Simulation summary

Formula, Functional, Remark, Migration energy of the substitutional manganese–ruthenium vacancy complex [eV]
Mn diffusion in bulk hcp Ru, DFT-PBEsol, the same calculation in r2SCAN missed its lab check, 2.13